| compound | space group | functional | result |
|---|---|---|---|
| Sr2Ni3Al9 | C2/c | DFT-r2SCAN | mean Bader effective charge Q_B of Ni -2.61 e |
| Sr3NbV2O9 | #3 | r2SCAN+U shifted to the HSE06 gap | refractive index at 589 nm 1.40 |